Simulation summary

Compound; Space group; Case; Functional; Bulk modulus K [GPa]
Ag7Au; C2/m; using the Ag7Cu cell parameters; r2SCAN; 138
Fe2Pd5Ni2Si; P4/mmm; -; PET-OMat-S (machine-learned potential); 155